Calculated properties

compound, space group, functional, result
TiRhPtZn, I-4m2, r²SCAN, states at the Fermi level 0.32 per eV per atom
La4IrPtSe2, P2/m, r²SCAN+rVV10, nearest neighbours (La–Ir) 2.89 Å; nearest neighbours (La–Pt) 2.96 Å; nearest neighbours (La–Se) 3.11 Å
WRu6Al5, Cmmm, r²SCAN, absorption of a small sphere in water (400 to 700 nm) 8.6 μm²/μm³; absorption of a small sphere in water (700 to 1350 nm) 9.0 μm²/μm³
BaSr3Au2, C2/m, r²SCAN, resistivity times mean free path along worst axis 47.0 ×10⁻¹⁶ Ω m²; spin polarisation of current -6 %
HoWB4, Pbam, r²SCAN, mean Bader charge (Ho) 1.68 e; mean Bader charge (W) 0.80 e; mean Bader charge (B) -0.62 e
ordered ScHf0.5Zr1.5N3, C2/m, r²SCAN, wavelength (dip in reflectance) 450 nm; reflectance (dip in reflectance) 7 %
Ca4Ni3Cu, Pmm2, r²SCAN, states at the Fermi level 0.55 per eV per atom
Tl2GdP2S7, C2/m, r²SCAN+rVV10, mean spins with what they induce (Gd) 7 μB
Mg5In2Sn, I4/mmm, r²SCAN, colour CIELAB (L*) 92; colour CIELAB (a*) -1; colour CIELAB (b*) -1; colour CIELAB (C*) 1
Na2TeO4, Pbcn, r²SCAN shifted to the HSE06 gap, refractive index at 589 nm (along a) 1.71; refractive index at 589 nm (along b) 1.77; refractive index at 589 nm (along c) 1.80
V3(PO4)2, P21/c, HSE06, calculated band gap 3.29 eV
Ti6C5O, C2/m, r²SCAN, mean Bader basin volume (Ti) 7.8 Å³; mean Bader basin volume (C) 12.6 Å³; mean Bader basin volume (O) 10.8 Å³
YSc2Ga, Cmcm, r²SCAN, site moments (Y) 0.27 μB; site moments (Sc) 0.39 μB; site moments (Ga) -0.05 μB
Tl3PbCu2F9, C2/m, r²SCAN shifted to the HSE06 gap, refractive index at long wavelengths 1.78; electronic permittivity 3.18; refractive index at 589 nm 1.82; birefringence at long wavelengths 0.040; birefringence at 589 nm 0.047; Abbe number 31
RuIr5, P4/mmm, r²SCAN, states at the Fermi level 0.87 per eV per atom
MgPt5As, P4/mmm, r²SCAN, resistivity times mean free path along worst axis 18.6 ×10⁻¹⁶ Ω m²